Simulation summary

Compound  System  Method  Remark  E_seg (best site, relative to the matching site in bulk NiSi, negative if bound) [eV]
Cl replacing Ni at a (011) twin boundary in NiSi (MnP-type)  GB solute coverage = 1.51 atoms nm⁻²  RPBE  not checked against measurements  -0.71